{"compound": "Mg2SnSiN4", "space_group": "I-4", "system": "neutral N self-interstitial (N_i), 32-atom cell", "method": "DFT-LDA", "net spin moment of the cell [μB]": 1, "largest spin moment on one atom [μB]": 0.353}
{"compound": "ordered Mg0.5Zn0.5O", "space_group": "P3m1", "method": "mBJ", "calculated widest gap near the Fermi level [eV]": 3.174, "calculated gap between filled and empty levels [eV]": 3.174, "expt.": "Mg0.5Zn0.5O (alloy): band gap 4.5 eV (film)"}
{"compound": "Cd2HgS2Se(11-20) surface", "space_group": "P3m1", "system": "4.3 Å film", "method": "BLYP", "remark": "doubtful: it includes the strain energy of another functional's geometry", "surface energy [J/m2]": 0.2}
{"compound": "Al6P5As", "space_group": "Pmm2", "system": "neutral H at an interstitial site (H_i), 24-atom cell, from the pure elements", "method": "DFT-LDA", "remark": "doubtful: it includes the strain energy of another functional's geometry", "defect formation energy [eV]": 1.5}
{"compound": "WMo3N4", "space_group": "P-3m1", "method": "rev-vdW-DF2", "density of states within about 0.4 eV of the Fermi level [states/eV per atom]": 0.393}
{"compound": "orthorhombic zirconium ruthenium phosphide(010) surface", "system": "5.8 Å film", "method": "r²SCAN", "work function [eV]": 4.0}
{"compound": "Hf2VS4Se2", "space_group": "Cm", "system": "nanosheet, 1 layer", "method": "PBE+D3(BJ)", "energy of formation [eV/atom]": -1.2}
{"compound": "AlCu(11-20) surface", "space_group": "R-3m", "system": "8.3 Å film", "method": "GGA-PBE", "density of states within about 0.2 eV of the Fermi level [states/eV per atom]": 0.435}
{"compound": "cubic SbNa3(110) surface", "space_group": "Fm-3m", "system": "10.7 Å film", "method": "PET-OMAD-S (machine-learned potential)", "surface energy [J/m2]": 0.4}
{"compound": "InGaAsSb(11-20) surface", "space_group": "R3m", "system": "8.8 Å film", "method": "LAK", "ionization energy [eV]": 5.0}
{"compound": "rutile vanadium dioxide", "space_group": "P4_2/mnm", "system": "Cr replacing vanadium (Cr_V), 1 in 8", "method": "GGA-PBE", "remark": "doubtful", "substitution energy [eV]": 1.2}
{"compound": "Ga2AlInO6", "space_group": "Cm", "method": "GGA-PBEsol", "mean electron mass [m_e]": 0.26}